First-principles data

Formula & System & Functional & Remark & Rice-Wang ΔW_sep per solute, no solute migration to a better surface site after cleavage (< 0 embrittling) [eV] & Change in work of separation per unit area (solute left in its as-cleaved position) [J m-2] \\
\hline
scandium at the Σ13 (431)[-111] symmetric tilt boundary of body-centered cubic Mo & 1 solute atom per 1.01 nm² & r²SCAN & only its sign was checked against measurements & -0.36 & -0.06 \\